Calculations on Si(OEt)4 adsorbed on amorphous Si3N4 with 4.3 NH2 and 4.3 NH per nm² (coverage 0.86 per nm², intact) with ωB97M-V//r2SCAN+rVV10 (remark: not checked against measurements; one small patch, and a learned potential made the glass; the surface is metastable, as it has a lower form) yield an adsorption energy (negative if bound) of -1.08 eV. Calculations on S substituting for Mo at the coincidence interface of tetragonal MoSi2(110) with N-terminated wurtzite AlN(000-1) (one solute atom per 0.71 nm², matched at 4:9 surface cells, rotated by 0.1°, AlN strained by -2.8% and -3.1%) with r2SCAN (remark: this method missed its lab check; an idealized interface, with no sites tried inside the AlN; the conductor would break within itself first; the fracture surfaces are metastable) yield a Rice-Wang change in the work of separation per solute atom (negative if embrittling) (solute on the MoSi2 fracture surface) of -4.04 eV and a change in the work of separation per area (solute on the MoSi2 fracture surface) of -0.91 J/m². With r2SCAN+rVV10, we obtain for the reaction ZnEt2 → ZnEt* + Et* (ZnEt2 = diethylzinc) on amorphous Al2O3 with 7.2 OH per nm² (1.11 nm² cell) (remark: one patch of a glass that a learned potential made; other bonds change too; the product is barely a minimum; the slab has a lower form) a length of the new Zn-O bond in the product of 2.12 Å and a length of the new C-Al bond in the product of 2.04 Å. Calculations on the reaction Hf(NMe2)4 → HfC8H24N4(H)* (in which the surface's O-H bond parts, with what it took from the surface in brackets; Hf(NMe2)4 = tetrakis(dimethylamido)hafnium) at a full inhibitor layer of butylphosphonic acid (bound by BuPO3H2 + OH* → PC4H10O3* + H2O; 3.3 per nm²), less one molecule per cell, on amorphous HfO₂ with 6.7×10¹⁴ OH/cm² (1.19 nm² cell, gas at 10 Pa) with transition-state theory on ωB97M-V//r2SCAN+rVV10 (remark: not checked against measurements; from a constrained structure, not a true saddle; one patch of a glass that a learned potential made; with estimated vibrations) yield a log10 of the rate constant of the reaction from the adsorbed state in s⁻¹ (250 °C) of 9.6.